Simulation summary

Within ωB97M-V//ωB97X-D3(BJ), the gas-phase dissociation Zr(NCO)4⁺ → Zr(NCO)3⁺ + NCO (remark: not checked against measurements) is found to have an energy of dissociation at 0 K of 1.72 eV.

Within ωB97M-V//ωB97X-D3(BJ), the reaction MoOFCl⁺(g) → MoOCl⁺(g) + F(g) (remark: not checked against measurements) is found to have an energy of dissociation at 0 K of 4.42 eV.